First-principles data

Formula	Space group	System	Theory	Cell volume per atom [Å³/atom]
Hf8Tl3Pb3B4Bi2	No. 25	without spin polarization	r2SCAN+rVV10	21.2
TiTaMo	No. 156	-	r2SCAN	16.7